Crystal	Symmetry	Functional	Result
BaZnP	C2/m	r2SCAN+rVV10	Ba 5p PDOS per atom integrated over occupied states 6.0; DOS-weighted average of E − E_F over occupied Ba 5p states -13.86 eV; Zn 3d PDOS per atom integrated over occupied states 10; DOS-weighted average of E − E_F over occupied Zn 3d states -7.67 eV; P 3p PDOS per atom integrated over occupied states 4.9; DOS-weighted average of E − E_F over occupied P 3p states -2.46 eV
ScIn3S6	R3	r2SCAN meta-GGA	Sc 3d PDOS per atom integrated over occupied states 1.5; In 5s PDOS per atom integrated over occupied states 0.9; mean energy of the filled indium 5s states measured from the valence band edge -5.80 eV; In 5p PDOS per atom integrated over occupied states 1.5; S 3p PDOS per atom integrated over occupied states 4.7; mean energy of the filled sulfur 3p states measured from the valence band edge -1.92 eV